compound & symmetry & system & functional & result & expt. \\
\hline
SrCr$_{4}$O$_{6}$ & P2$_{1}$/m & - & r²SCAN+U & theoretical energy band gap 0.00 eV & - \\
KLa2IrO6 & P21/c & - & r²SCAN & ΔH$_{f}$ -2.42 eV per atom & - \\
Sr$_{2}$C$_{6}$(CO$_{3}$)F$_{2}$ & Amm2 & - & r²SCAN+rVV10 & bulk modulus 73 GPa & - \\
NiAlSi & P4/nmm & spin-paired calculation & r²SCAN & mean atomic volume 13.8 Å^3/atom & - \\
CsCl-type RuSi & Pm-3m & - & the RPA on formation and cohesion (on PBEsol's orbitals) & ACFDT-RPA formation energy -0.58 eV per atom; cohesive energy in the random-phase approximation 6.00 eV per atom & RuSi (phase not stated): formation enthalpy = -67 kJ/mol (298 K) \\
RbAlF$_{4}$ & P4/mbm & - & r²SCAN & ΔH$_{f}$ -3.65 eV per atom & - \\
AgNbS$_{2}$ & P6$_{3}$/mmc & - & GGA-PBE & ΔH$_{f}$ -0.83 eV per atom & - \\
PBr4Cl3 & P21/m & - & r²SCAN+D4 & ΔH$_{f}$ -0.48 eV per atom & - \\